DFT results

Formula  Space group  System  Theory  Remark  Result  experimental value
Hf2Mo3Si  P63/mmc  neutral Mo vacancy, 36-atom cell, from the pure elements  OFR2  doubtful: it includes the strain energy of another functional's geometry  formation energy 2.85 eV  -
rock-salt NbC  -  ruthenium atom occupying a niobium lattice site (Ru_{Nb}), 1 in 16  r²SCAN  -  density of states within about 0.4 eV of the Fermi level 0.397 states/eV per atom  -
Sc5CuS8  F-43m, #216  -  BEEF-vdW  -  calculated widest gap near the Fermi level 1.144 eV; calculated gap between filled and empty levels 1.144 eV  -
Ge11Si  C2, #5  -  r²SCAN  -  calculated widest gap near the Fermi level 0.462 eV; calculated gap between filled and empty levels 0.462 eV  -
Hf3NbAl8  Cm, #8  gallium atom occupying an aluminum lattice site (Ga_{Al}) (site 2 of 4), 1 in 24  WC  doubtful: it includes the strain energy of another functional's geometry  substitution energy -0.02 eV  -
CsKO  C2/m, #12  -  PBEsol  without LO-TO splitting  highest zone-center phonon frequency 300 cm⁻¹  -
Zn2CdO3  Cmc2_1, #36  -  CHGNet 0.3.0 (machine-learned potential)  -  volume 13.8 Å³ per atom  -
MnNi3  I4/mmm, #139  -  PBEsol+SOC  not the ground state  density of states within about 0.2 eV of the Fermi level 1.791 states/eV per atom; largest spin moment on one atom 2.722 μB; largest orbital moment on one atom, in size 0.024 μB  MnNi3 (Pm-3m): ordered moment = 3.2 μB (for Mn, ordered alloy)
Y2Ir3Ga  P6_3/mmc, #194  -  GAM  doubtful: it includes the strain energy of another functional's geometry  formation energy -0.65 eV per atom  -
EuAg4In8  C2/m  neutral In vacancy (site 2 of 4), 26-atom cell  HSE06  -  density of states within about 0.4 eV of the Fermi level 0.293 states/eV per atom; spin polarisation near the Fermi level 0.49 %; net spin moment of the cell 14.19 μB; largest spin moment on one atom 7.016 μB  -
Ir8Pt  I4/mmm, #139  (100) face, 8.1 Å film  r²SCAN  -  surface energy 3.12 J/m²  -
W2RuB2  P4/mbm, #127  -  r²SCAN  -  density of states within about 0.4 eV of the Fermi level 0.548 states/eV per atom  -
NbRu2RhAl2  P4mm, #99  (110) face, 8.6 Å film  LDA  -  density of states within about 0.2 eV of the Fermi level 0.604 states/eV per atom  -
Pd  R-3m  (0001) surface, 4.5 Å film  HSEsol  doubtful: it includes the strain energy of another functional's geometry  surface energy 1.48 J/m²  Pd (fcc, Fm-3m): mean surface energy = 2.1 J/m²
TaW3Mo8  Immm, #71  (001) face, 4.7 Å film  MS-B86bl  doubtful  density of states within about 0.2 eV of the Fermi level 1.837 states/eV per atom  -
ScInN2  Pmma, #51  -  r²SCAN  -  volume 12.0 Å³ per atom  -